Calculated properties

Mg on Ga's site with added H near the interface of Si3N4 on the polar faces of GaN, 3.2 Å into the GaN from interface 1, the Ga face, (0001), of GaN against Si3N4 by HSE06 (remark: one site in one model; its depth differs with its charge; not checked against measurements) -> H binding energy (positive if bound) relative to interstitial H 4.9 Å into GaN, Fermi level at the GaN VBM 1.57 eV, binding energy (positive if bound) relative to interstitial H 4.9 Å into the GaN, Fermi level at mid-gap of GaN 1.57 eV, dissociation energy to interstitial H 4.9 Å inside the GaN, Fermi level at the bottom of the GaN conduction band 1.57 eV